Compound  Space group  Case  experiment  Theory  Remark  Surface energy [J/m2]
ScAlO$_{3}$ (scandium aluminate)  R3c  (11$\bar{2}$0) facet, 5.1 Å film  -  r²SCAN+D3(BJ)  -  1.84
RbAsF$_{6}$ (rubidium hexafluoroarsenate)  R$\bar{3}$  (11$\bar{2}$0) facet, 7.6 Å film  -  r2SCAN meta-GGA  -  0.12
Zn$_{3}$SnMg$_{2}$S$_{3}$Se$_{3}$  P31m  (10$\bar{1}$0) facet, 6.0 Å film  -  r²SCAN+D3(BJ)-ATM  doubtful: it includes the strain energy of another functional's geometry  0.48
wurtzite beryllium oxide  -  (11$\bar{2}$0) facet, 10.8 Å film  -  Tersoff (force field)  -  0.87
Ti2HfCN2  Imm2  (010) surface, 8.7 Å film  -  SevenNet-0 (machine-learned potential)  -  1.51
α-cristobalite silica  P4$_{1}$2$_{1}$2  (001) facet, 8.6 Å film  SiO2 (phase not stated): mean surface energy 0.307 J/m² (silica)  DFT (PBE)  doubtful: it includes the strain energy of another functional's geometry  2.09
TiO2  Pnma  (001) surface, 18.0 Å film  TiO2 (rutile, P42/mnm): mean surface energy 2.2 J/m² (surface enthalpy)  LAK  doubtful: it includes the strain energy of another functional's geometry  0.86
RuMnP$_{2}$  Pmc2$_{1}$  (010) facet, 12.2 Å film  -  r²SCAN+rVV10  doubtful: it includes the strain energy of another functional's geometry  2.68
Ni$_{2}$HfSb  P6$_{3}$/mmc  (10$\bar{1}$0) facet, 10.8 Å film  -  WC  doubtful: it includes the strain energy of another functional's geometry  2.24
WC-type niobium nitride  -  (11$\bar{2}$0) facet, 10.3 Å film  -  DFT (PBE)  doubtful: it includes the strain energy of another functional's geometry  2.87
GeSc$_{2}$SeTe$_{3}$  Imm2  (100) facet, 11.4 Å film  -  DFT (PBEsol)  -  0.25
Ca$_{2}$N (dicalcium nitride)  R$\bar{3}$m  (11$\bar{2}$0) facet, 5.4 Å film  -  r2SCAN meta-GGA  doubtful: it includes the strain energy of another functional's geometry  1.00
Si5C  Imm2  (100) surface, 5.3 Å film  -  DFT (PBEsol)  -  1.52
4H hexagonal silver  -  (0001) facet, 16.3 Å film  Ag (Fm-3m): mean surface energy 1.13 J/m² (solid-vapor)  MS2  doubtful: it includes the strain energy of another functional's geometry  1.05
hawleyite (cadmium sulfide)  -  (110) facet, 12.4 Å film  -  Stillinger-Weber (force field)  -  0.92
Ni$_{3}$P$_{2}$Cl$_{2}$  C2/m  (010) facet, 4.7 Å film  -  PET-OMat-S (machine-learned potential)  -  0.41
Zr2Ni  I4/mcm  (101) surface, 6.0 Å film  -  MACE-MPA-0 (machine-learned potential)  -  1.71
TaTiC$_{2}$  R$\bar{3}$m  (10$\bar{1}$0) facet, 3.6 Å film  -  MACE-MPA-0 (machine-learned potential)  -  2.91
CoMoSi  F$\bar{4}$3m  (110) facet, 9.8 Å film  -  DFT (PBEsol)  doubtful: it includes the strain energy of another functional's geometry  2.15
W$_{7}$Ti  Cmmm  (010) facet, 11.2 Å film  -  DFT (PBEsol)  -  3.40
MoW  Cmmm  (100) facet, 7.8 Å film  -  DFT (PBEsol)  -  4.01
ferroelectric lithium niobate  -  (11$\bar{2}$0) facet, 7.7 Å film  -  PET-OMAD-S (machine-learned potential)  -  1.21
Al$_{2}$GaIn$_{2}$As$_{5}$  Cm  (010) facet, 6.2 Å film  -  DFT (PBEsol)  -  0.70
Si$_{2}$CGe  Pmn2$_{1}$  (100) facet, 8.4 Å film  -  SevenNet-0 (machine-learned potential)  -  0.85